HSE06 gives ordered Hf₀.₅Zr₀.₅Sb₀.₅As₀.₅ [P6₃mc, hexagonal] a density of states within about 0.4 eV of the Fermi energy of 0.233 states/eV per atom.
HSE06 predicts that BaIn₂Ga(010) [Amm2, orthorhombic] (thickness t = 5.0 Å) has a work function Φ of 3.32 eV.
PBEsol predicts that the (100) surface of Ca2PtO4 [Pbam] (5.7 Å film) has an E_vac − E_VBM of 3.92 eV.
HSE06 predicts that Fe substituting for Mn (Fe_{Mn}) in Mg₅MnS₆ [C2/m, monoclinic] (1 out of 4) has a theoretical width of the largest electronic gap close to E_F of 3.055 eV, a theoretical E_gap (HOMO-LUMO) of 3.055 eV, a net spin magnetization integrated over the cell of 19 μB and a largest local spin magnetic moment μ_spin of 4.568 μB.
rev-vdW-DF2 predicts that Tl₂SnF₂Br₃Cl [Cm, monoclinic] has a mean atomic volume of 27.0 Å³ per atom.
HSE06 predicts that a thin film exposing the (100) face of YbCuSb₂ (thickness: approx. 13 Å) has a density of states within about 0.2 eV of the Fermi energy of 0.321 states/eV per atom.
r2SCAN gives NiTaO₄(110) [I4₁md, tetragonal] (thickness t = 4.6 Å) an E_vac − E_CBM of 6.46 eV.
r2SCAN gives IrIn₂ [Fm-3m, cubic] a cell length a of 6.353 Å, a ρ_calc of 10.93 g/cm^3, an average nearest-neighbor distance of 2.751 Å and a separation of the closest pair of atoms of 2.751 Å.
r2SCAN predicts that a neutral vacant Bi site (Va_{Bi}) in ZrBi [P2₁3, cubic] (Zr-rich environment, 32 atoms per supercell) has an energy of formation of 1.73 eV.
HSE06 predicts that Na₂TaVSe₄(11-20) [P-6m2, hexagonal] (thickness t = 8.6 Å) (remark: doubtful: the cells may be in different spin or electronic states, so their differences needn't come from the stated change) has a theoretical E_g of 0.26 eV.
r2SCAN+rVV10 predicts that the (110) surface of ScTiIrNi [F-43m] (8.8 Å film) has a density of states within about 0.2 eV of the Fermi energy of 0.729 states/eV per atom.
LDA predicts that LaAuAs [P3m1] has a density of states within about 0.4 eV of the Fermi energy of 0.555 states/eV per atom.
HSE06 gives P substituting for N (P_{N}) in Fe₃PtN [R-3m, rhombohedral] (1 out of 7) a net spin magnetization integrated over the cell of 65.33 μB and a largest local spin magnetic moment μ_spin of 3.128 μB.
MS-B86bl gives SrScCuSSe₂ [Cmcm, orthorhombic] a theoretical minimum direct band gap of 1.253 eV.
r2SCAN predicts that TiTa₂NbC₄(110) [P4/mmm, tetragonal] (thickness t = 6.6 Å) has a work function Φ of 3.44 eV.
r2SCAN+SOC gives Be₂Zn₃SSe₄ [Cm, monoclinic] (remark: doubtful: it includes the strain energy of another functional's geometry) an E_f of -0.89 eV atom⁻¹.
HSE06 gives S substituting for N (S_{N}) (site 3 of 4) in HfTi₅N₆ [P4/mmm, tetragonal] (1 out of 24) (remark: doubtful: it includes the strain energy of another functional's geometry) a substitution energy of 2.50 eV.
PET-MAD-S 1.6 (machine-learned potential) gives Ca₄Pd₂Au [R-3m, rhombohedral] an E_f of -0.62 eV atom⁻¹.
r2SCAN predicts that ZrTiCoGe [Pmc21] has a ρ_calc of 6.904 g/cm^3, an average nearest-neighbor distance of 2.532 Å, a cell length a of 3.701 Å, a unit-cell parameter b of 5.258 Å, a lattice parameter c of 6.690 Å and an average distance from Zr to its 7 nearest neighbors of 2.694 Å.
Experimentally, Be2Nb3 (P4/mbm) has a = 6.49, c = 3.35 Å (D5a). r2SCAN predicts that Be₂Nb₃ [P4/mbm, tetragonal] has a cell length a of 6.507 Å and a lattice parameter c of 3.363 Å.
r2SCAN gives UWC2 [Pnma] a mean atomic volume of 12.5 Å³ per atom.
PBEsol predicts that Ge substituting for Sb (4-fold site) in Ru9Zn7Sb8 [Fm-3m] (1 in 8) has a substitution energy of 0.45 eV.
r2SCAN gives Cd5ZnS4Se2 [Cm] a cell length a of 21.66 Å, a unit-cell parameter b of 4.141 Å and a lattice parameter c of 6.801 Å.
LDA predicts that HfPtAl(10-10) [P-62m, hexagonal] (thickness t = 18.4 Å) has a density of states within about 0.2 eV of the Fermi energy of 0.502 states/eV per atom.